Formula; System; Theory; Remark; Quadrupole coupling C_Q of ¹⁷O [MHz]
reduced-density amorphous InGaZnO4 (ρ = 5.53 g cm⁻³); O atom (bonded to 1 Ga and 2 Zn at 1.83 to 1.98 Å), defect-free, quenched sample 3; LAK on r2SCAN geometries; "such values missed their lab check; a learned potential made the glass"; -4.24